{"formula": "GeCl2", "sg": "P-3", "xc": "r2SCAN+rVV10", "volumetric mass density [g/cc]": 3.04, "E_hull (compound itself excluded from the hull) [meV per atom]": 50, "E_coh [eV atom⁻¹]": 3.14}
{"formula": "SnBa₃N", "sg": "P6₃/mmc", "xc": "r2SCAN+rVV10", "volumetric mass density [g/cc]": 5.37, "E_hull (compound itself excluded from the hull) [meV per atom]": 11, "E_coh [eV atom⁻¹]": 3.77, "DOS at the Fermi level [per eV per atom]": 0.65}
{"formula": "technetium (Tc)", "sg": "P-3m1", "xc": "r2SCAN+rVV10", "volumetric mass density [g/cc]": 11.49, "E_hull (compound itself excluded from the hull) [meV per atom]": 31, "E_coh [eV atom⁻¹]": 6.59, "DOS at the Fermi level [per eV per atom]": 1.04, "experimental value": "Tc (P63/mmc): cohesive energy 648 kJ/mol (enthalpy of atomization); Tc (hex, P63/mmc): density 11.5 g/cm³"}
{"formula": "zirconium trisulfide (ZrS₃)", "sg": "P2₁/m", "xc": "DFT-r2SCAN", "volumetric mass density [g/cc]": 3.59, "E_hull (compound itself excluded from the hull) [meV per atom]": -74, "E_coh [eV atom⁻¹]": 5.06, "experimental value": "density 3.66 g/cm³ (monoclinic, 298 K)"}
{"formula": "SrAu2", "sg": "Imma", "xc": "r2SCAN+rVV10", "volumetric mass density [g/cc]": 11.06, "E_hull (compound itself excluded from the hull) [meV per atom]": -59, "E_coh [eV atom⁻¹]": 3.95, "DOS at the Fermi level [per eV per atom]": 0.28}
{"formula": "potassium dichloroiodate(I) (KICl₂)", "sg": "Pnma", "xc": "r2SCAN+rVV10", "volumetric mass density [g/cc]": 3.25, "E_hull (compound itself excluded from the hull) [meV per atom]": 9, "E_coh [eV atom⁻¹]": 2.55}
{"formula": "La₃Ge₃I₂", "sg": "C2/m", "xc": "r2SCAN+rVV10", "volumetric mass density [g/cc]": 6.25, "E_hull (compound itself excluded from the hull) [meV per atom]": 23, "E_coh [eV atom⁻¹]": 4.69, "DOS at the Fermi level [per eV per atom]": 0.27}
{"formula": "Zn₄RbSbP₂", "sg": "R-3m", "xc": "DFT-r2SCAN", "volumetric mass density [g/cc]": 4.84, "E_hull (compound itself excluded from the hull) [meV per atom]": 45, "E_coh [eV atom⁻¹]": 2.31, "DOS at the Fermi level [per eV per atom]": 0.08}
{"formula": "Pt₂SrNaH₆", "sg": "P4/mmm", "xc": "DFT-r2SCAN", "volumetric mass density [g/cc]": 8.16, "E_hull (compound itself excluded from the hull) [meV per atom]": 60, "E_coh [eV atom⁻¹]": 3.32, "DOS at the Fermi level [per eV per atom]": 0.12}
{"formula": "LiPd2As", "sg": "Fm-3m", "xc": "DFT-r2SCAN", "volumetric mass density [g/cc]": 8.67, "E_hull (compound itself excluded from the hull) [meV per atom]": 51, "E_coh [eV atom⁻¹]": 3.67, "DOS at the Fermi level [per eV per atom]": 0.48}
{"formula": "Sb₂SiO₅", "sg": "C2/c", "xc": "DFT-r2SCAN", "volumetric mass density [g/cc]": 4.22, "E_hull (compound itself excluded from the hull) [meV per atom]": 32, "E_coh [eV atom⁻¹]": 4.98}
{"formula": "InCu₃Cl₆", "sg": "P31m", "xc": "rev-vdW-DF2", "volumetric mass density [g/cc]": 3.66, "E_hull (compound itself excluded from the hull) [meV per atom]": 76}
{"formula": "SnTlRh₄Mg₂", "sg": "I4₁/amd", "xc": "DFT-r2SCAN", "volumetric mass density [g/cc]": 10.29, "E_hull (compound itself excluded from the hull) [meV per atom]": -4, "E_coh [eV atom⁻¹]": 4.32, "DOS at the Fermi level [per eV per atom]": 0.18}
{"formula": "AlZn₂Zr", "sg": "P4/mmm", "xc": "DFT-r2SCAN", "volumetric mass density [g/cc]": 6.26, "E_hull (compound itself excluded from the hull) [meV per atom]": -1, "E_coh [eV atom⁻¹]": 3.49, "DOS at the Fermi level [per eV per atom]": 0.30}
{"formula": "Li2Sn2Te3", "sg": "R-3m", "xc": "DFT-r2SCAN", "volumetric mass density [g/cc]": 5.23, "E_hull (compound itself excluded from the hull) [meV per atom]": 40, "E_coh [eV atom⁻¹]": 2.98}
{"formula": "MgLi₉B₉", "sg": "P-6m2", "xc": "DFT-r2SCAN", "volumetric mass density [g/cc]": 1.55, "E_hull (compound itself excluded from the hull) [meV per atom]": 31, "E_coh [eV atom⁻¹]": 3.96, "DOS at the Fermi level [per eV per atom]": 0.16}